DFT results

SnS-type monolayer of PbSnSe2 (Sn and Se above, Pb and Se below), relaxed from a polar start | r2SCAN+rVV10 (remark: not checked against measurements) | shortest Pb–Se bond length for 5-coordinate Pb 2.77 Å | longest Pb–Se bond distance at the 5-coordinate Pb site 3.18 Å | shortest Sn–Se bond length for 5-coordinate Sn 2.71 Å | longest Sn–Se bond distance at the 5-coordinate Sn site 3.30 Å